Calculated properties

Crystal & Space group & Case & Theory & Remark & Defect formation energy [eV] \\
\hline
Ga$_6$RhIr$_2$ & P$\bar{3}$m1 & neutral Ga antisite on the Rh site, relative to the pure elements, supercell of 36 atoms & DFT (r2SCAN) & doubtful & 1.45 \\
Ca2AuCuP2 & P-6m2 & neutral P vacancy (next to 3 Cu), 24-atom cell, from the pure elements & r²SCAN+SOC & - & 4.05 \\
CaK$_3$HP$_2$O$_8$ & C2/m & neutral O-site vacancy (3-fold site), relative to the pure elements, supercell of 30 atoms & r²SCAN+D4 & - & 5.13 \\
NiIr$_3$B$_3$ & R$\bar{3}$ & neutral Ni-site vacancy, relative to the pure elements, supercell of 28 atoms & hybrid DFT (HSE06) & doubtful: it includes the strain energy of another functional's geometry & 2.00 \\
Mo2Se3Te & R3m & neutral Se vacancy (site 3 of 3), 24-atom cell, from the pure elements & DFT (LDA) & doubtful: it includes the strain energy of another functional's geometry & 3.58 \\
Al$_2$RuSc$_3$ & P4/mmm & neutral Sc antisite on the Al site, relative to the pure elements, supercell of 24 atoms & TM & doubtful: it includes the strain energy of another functional's geometry & 1.56 \\
HfGe$_2$Si$_3$N$_8$ & R$\bar{3}$m & neutral Si antisite on the Ge site, relative to the pure elements, supercell of 28 atoms & AM05 & doubtful: it includes the strain energy of another functional's geometry & -1.84 \\
Cu$_4$RhCa & F$\bar{4}$3m & neutral Cu-site vacancy, relative to the pure elements, supercell of 24 atoms & r²SCAN+D3(BJ)-ATM & - & 1.06 \\
VKS$_2$O$_8$ & R$\bar{3}$ & neutral interstitial vanadium, relative to the pure elements, supercell of 36 atoms & r²SCAN+D3(BJ) & - & 0.88 \\
AuScBaS$_3$ & Cmcm & neutral interstitial S, relative to the pure elements, supercell of 36 atoms & hybrid DFT (HSE06) & doubtful: it includes the strain energy of another functional's geometry & 1.80 \\
AlGa$_2$PSb$_2$ & I$\bar{4}$m2 & neutral Ga antisite on the Sb site, relative to the pure elements, supercell of 30 atoms & vdW-DF2 & doubtful: it includes the strain energy of another functional's geometry & 0.89 \\
GeSb$_2$Se$_4$ & R3m & neutral Sb-site vacancy (site 2 of 2), relative to the pure elements, supercell of 28 atoms & vdW-DF-C09 & doubtful: it includes the strain energy of another functional's geometry & 1.12 \\
CoCu3In6 & P3m1 & neutral Cu interstitial, 30-atom cell, from the pure elements & DFT (LDA) & doubtful: it includes the strain energy of another functional's geometry & 0.72 \\
ordered Ta$_{0.5}$Nb$_{0.5}$WCo$_6$ & P3m1 & neutral Co-site vacancy (next to 8 Co, 2 Nb, 1 Ta and 1 W), relative to the pure elements, supercell of 48 atoms & DFT (r2SCAN) & doubtful: the cells may be in different spin or electronic states, so their differences needn't come from the stated change & 0.26 \\
Ga$_2$AuZr & P4/mmm & neutral Ga-site vacancy, relative to the pure elements, supercell of 32 atoms & MS0 & doubtful: it includes the strain energy of another functional's geometry & 1.69 \\
VCa$_2$O$_3$ & Immm & neutral vanadium antisite on the Ca site, relative to the pure elements, supercell of 36 atoms & DFT (LDA) & doubtful: it includes the strain energy of another functional's geometry & 3.52 \\
HgSnSe$_2$ & R3m & neutral Se-site vacancy (next to 3 Hg), relative to the pure elements, supercell of 28 atoms & DFT (LDA) & doubtful: it includes the strain energy of another functional's geometry & 1.07 \\
cubic OsBaO$_3$ & - & neutral Ba-site vacancy, relative to the pure elements, supercell of 35 atoms & DFT (LDA) & doubtful & 4.71 \\
Al$_3$NP$_2$ & P3m1 & neutral P antisite on the Al site (site 2 of 6), relative to the pure elements, supercell of 36 atoms & hybrid DFT (HSE06) & doubtful: it includes the strain energy of another functional's geometry & 2.58 \\
NbCs$_2$SBr$_5$ & I4mm & neutral Cs-site vacancy, relative to the pure elements, supercell of 36 atoms & DFT (LDA) & doubtful: it includes the strain energy of another functional's geometry & 5.28 \\
Pb6S3Se2Te & P-3m1 & neutral Te-on-Se antisite, 36-atom cell, from the pure elements & r²SCAN+rVV10 & - & 0.52 \\
InZn$_2$Y$_2$ & P4/mbm & neutral C interstitial defect, relative to the pure elements, supercell of 30 atoms & PET-MAD-S 1.6 (machine-learned potential) & - & 0.67 \\
Ti$_5$TaC$_4$Si$_2$ & P$\bar{3}$m1 & neutral Ti-site vacancy (site 3 of 3), relative to the pure elements, supercell of 48 atoms & hybrid DFT (HSE06) & doubtful: it includes the strain energy of another functional's geometry & 8.24 \\
Sn$_3$ZrS$_7$Te & P3m1 & neutral Te antisite on the Sn site (site 3 of 3), relative to the pure elements, supercell of 36 atoms & r²SCAN-L & doubtful: it includes the strain energy of another functional's geometry & 1.86 \\
Zn$_4$SrGe$_3$ & P4/mmm & neutral Sr-site vacancy, relative to the pure elements, supercell of 32 atoms & DFT-PBEsol & - & 2.82 \\
cubic perovskite TiSrO$_3$ & - & neutral Ti antisite on the Sr site, relative to the pure elements, supercell of 40 atoms & DFT-PBEsol & doubtful: the cell's symmetry or starting geometry may have kept it from a lower structure & 5.03 \\
Hf2MoPd & Fm-3m & neutral Hf-on-Mo antisite, 32-atom cell, from the pure elements & r²SCAN+SOC & doubtful: it includes the strain energy of another functional's geometry & 1.68 \\
Ti3Fe8Al & P3m1 & neutral Al-on-Fe antisite (site 2 of 4), 36-atom cell, from the pure elements & DFT (r2SCAN) & doubtful & -0.22 \\
Ga$_4$AuPd$_3$Sr$_2$ & P$\bar{4}$m2 & neutral Sr-site vacancy, relative to the pure elements, supercell of 30 atoms & DFT (r2SCAN) & - & 3.31 \\
Ni$_2$CoTi$_2$Si$_{10}$ & R$\bar{3}$m & neutral Si-site vacancy (next to 1 Co, 3 Ni and 6 Si), relative to the pure elements, supercell of 45 atoms & vdW-DF-cx & doubtful: it includes the strain energy of another functional's geometry & 1.71 \\
ordered W$_{0.6}$Mo$_{0.4}$Ge$_{0.2}$Si$_{1.8}$ & Fmm2 & neutral Ge antisite on the W site (next to 3 Ge and 7 Si), relative to the pure elements, supercell of 45 atoms & r²SCAN+rVV10 & - & 5.57 \\
AgCu4F8 & C2/m & neutral Cu vacancy (site 2 of 2), 26-atom cell, from the pure elements & hybrid DFT (HSE06) & doubtful: it includes the strain energy of another functional's geometry & -1.09 \\